Task: estimate the MACE-MPA-0 (machine-learned potential) result for TiSnSe4 in P2/m, No. 10 (remark: doubtful: it includes the strain energy of another functional's geometry).
Answer: formation energy per atom -0.68 eV atom⁻¹

Task: estimate the PBE result for a (110) film of InSb (about 12 Å thick, with N for the outermost Sb).
Answer: calculated VBM–CBM gap 0.00 eV

Q: What does r²SCAN give for a sheet of AsSbBrCl2I3?
A: The lattice constant a is 7.492 angstrom, the cell parameter along the b axis is 7.547 angstrom, the mean NN distance is 2.519 angstrom, the thickness between the outermost atoms is 3.521 angstrom, the average nearest-neighbor distance for chlorine atoms is 2.222 angstrom and the average nearest-neighbor distance for bromine atoms is 2.397 angstrom.

Q: What does EAM (force field) give for the (001) MoSi2-type TaNi2 surface (3.9 Å film)?
A: The surface energy is 1.71 J/m2.

Q: What does PBEsol give for cadmium-site indium in rock-salt CdS (1 in 16)?
A: The ΔE_sub is -0.25 eV.

Task: estimate the PBEsol result for Hf substituting for Ta in K3TaO8 in I-42m (1 in 4).
Answer: total magnetization of the cell 1 Bohr magnetons and maximum atom-resolved spin moment 0.083 Bohr magnetons

Task: estimate the PBE result for the (110) B2 HfCo surface in Pm-3m, No. 221 (8.9 Å film) (remark: doubtful).
Answer: near-E_F spin polarization 12.90 %

Task: estimate the r²SCAN result for PdAuSn8 in C222, No. 21.
Answer: formation energy per atom -0.06 eV atom⁻¹